First-principles data

When the C-C pair (C_N–C_N) in wurtzite AlN (charge +1, spin 1/2, about Cs symmetry, nucleus: Al with 3 N at 1.87 to 1.90 Å and 1 C at 2.04 Å, 2.04 Å from the atom with the most spin, mean of 2 alike) is calculated with HSE06 (remark: this charge is never the stable one; the isotropic part lacks core polarization), the isotropic ²⁷Al hyperfine coupling a is 67.4 MHz and the axial ²⁷Al hyperfine coupling b (A∥ = a + 2b) is 10.1 MHz.